PBE0 gives ordered Ba0.5Ca0.5HN in I4_1md (remark: doubtful: it includes the strain energy of another functional's geometry) a mixing energy relative to BaHN and CaHN in the I4mm structure of 62.24 meV atom⁻¹.